First-principles data

Task: estimate the r2SCAN meta-GGA result for D022 TiAl3 (110).
Answer: surface energy per unit area 1.88 J m-2

Q: What does r2SCAN meta-GGA give for Hf6PtSb2 (space group P-62m)?
A: The G-modulus is 72 GPa and the modulus of elasticity is 184 GPa.

Task: estimate the GGA-PBEsol result for Ta5V (space group Cmmm) (wavelength: 555, thickness: 200).
Answer: b* color value (+ yellow, − blue) -4, CIELAB chroma C*ab 4, solar absorptance αs (flat surface) 33 %, daylight transmittance at a film thickness of 200 nm 0.00 %, hyperbolic bandwidth 0.00 eV and polarised reflectance contrast ΔR at 555 nm 1 points

Task: estimate the r2SCAN+rVV10 result for the (111) surface of PrPd2Sn4 (space group Cmcm).
Answer: work function φ 3.61 eV

Task: estimate the r2SCAN meta-GGA result for MgBe2P2 (space group P-3m1).
Answer: atomic volume 14.3 A^3/atom

Q: What does r2SCAN meta-GGA give for Y2MnCo2 (space group Immm)?
A: The largest atomic magnetic moment is 3.65 μ_B, the magnetisation μ0M is 0.00 T, the absolute spin polarisation at the Fermi level is 0.00 % and the FM stabilisation energy against the most favourable competing order is -23 meV per magnetic atom.

Task: estimate the r2SCAN meta-GGA result for Ca2GaIrO6 (space group P21/c).
Answer: G-modulus 78 GPa and modulus of elasticity 205 GPa

Task: estimate the r2SCAN+rVV10 result for L10 MnGa (space group P4/mmm).
Answer: E_form -0.26 eV atom⁻¹